formula, theory, remark, Δ_rE for separately adsorbed species [eV]
dissociation of adsorbed SiHBr into adsorbed SiBr and H on Si/Ti-terminated C54 TiSi2(131) (a < b < c setting), rev-vdW-DF2, not checked against measurements, 0.71